With optB88-vdW, we obtain for a neutral Ta vacancy (V_{Ta}) (next to 6 Ru and 8 Ta) in orthorhombic Ta2Ru [Cmcm, No. 63] (36-atom simulation cell) a density of states within about 0.4 eV of the Fermi energy of 0.684 states/eV per atom.
Calculations on Se-site Cl (Cl_{Se}) in rhombohedral Y2PdSe [R-3m, No. 166] (substitution level 1/7) with HSE06 hybrid DFT yield a density of states within about 0.4 eV of the Fermi energy of 0.474 states/eV per atom.